DFT results

Calculations on Rb3NaPbO4 in P21/c with DFT (r2SCAN) yield a shear modulus G of 16.0 GPa, a tensile modulus of 41.5 GPa, a ν of 0.30, a density of 4.84 g/cm³, a bulk modulus (K) of 33.7 GPa and a universal anisotropy factor AU of 0.21.

With DFT (r2SCAN), we obtain for Pt4AgZn8 in Pmm2 a Pt 5d contribution to N(EF) in states per eV per Pt atom of 0.17, an Ag 4d contribution to N(EF) in states per eV per Ag atom of 0.037 and a Zn 3d contribution to N(EF) in states per eV per Zn atom of 0.006.

With DFT (r2SCAN), we obtain for HfMn2 in P6_3/mmc an elastic constant C11 of 200 GPa, an elastic constant C12 of 22.6 GPa, an elastic constant C13 of 30.2 GPa, an elastic constant C33 of 200 GPa and an elastic constant C44 of 80.9 GPa.

Calculations on MoCr2Ga in Ama2 with DFT (r2SCAN) yield a Mo 4d contribution to N(EF) in states per eV per Mo atom of 0.53, a Cr 3d contribution to N(EF) in states per eV per Cr atom of 0.53, a Ga 4s contribution to N(EF) in states per eV per Ga atom of 0.015 and a Ga 4p contribution to N(EF) in states per eV per Ga atom of 0.15.

Calculations on Hf2Rh2Sn in P4/mbm with DFT (r2SCAN) yield a V/N of 18 Å^3/atom.

Calculations on ZrCoRuIn in F-43m with DFT (r2SCAN) yield a V/N of 16 Å^3/atom.

Calculations on Ca4Cu3Ge in Pmm2 with DFT (r2SCAN) yield a nearest-neighbour Cu–Cu distance of 2.41 Å, a minimum Cu–Ge interatomic distance of 2.41 Å, a minimum Ca–Cu interatomic distance of 2.96 Å and a minimum Ca–Ge interatomic distance of 3.00 Å.

Calculations on ScW2Mn9 in C2 with DFT (r2SCAN) yield a plasma frequency of 1.47 eV, a root-mean-square Fermi velocity of 1.26 ×10⁵ m/s, a bulk resistivity × electron mean free path of 31.6 ×10⁻¹⁶ Ω m², a min. plasma freq. of 0.87 eV, a maximum plasma energy ħω_p of 2.03 eV and a best-axis ρλ of 17.3 ×10⁻¹⁶ Ω m².

With r²SCAN+rVV10, we obtain for NaIn(IO3)4 in P2_1/c a 2p orbital population per O atom (occupied states) of 4.9 and a mean energy of the filled oxygen 2p states measured from the valence band edge of -2.27 eV.

With r²SCAN+rVV10, we obtain for C20H22CuN4O8 in P-1 an electron effective mass me* at 2° from a of 45 m_0.

With DFT (r2SCAN), we obtain for La2Sc2Ge2O in I4/mmm a 4s orbital population per Ge atom (occupied states) of 1.4, a germanium 4s band centre (filled states only, Fermi level at zero) of -8.37 eV, a 4p orbital population per Ge atom (occupied states) of 3.2, a germanium 4p band centre (filled states only, Fermi level at zero) of -2.12 eV, a 2p orbital population per O atom (occupied states) of 4.9 and an oxygen 2p band centre (filled states only, Fermi level at zero) of -6.23 eV.

With DFT (r2SCAN), we obtain for CrMnRh4Ga2 in P4/mmm a V/N of 14 Å^3/atom.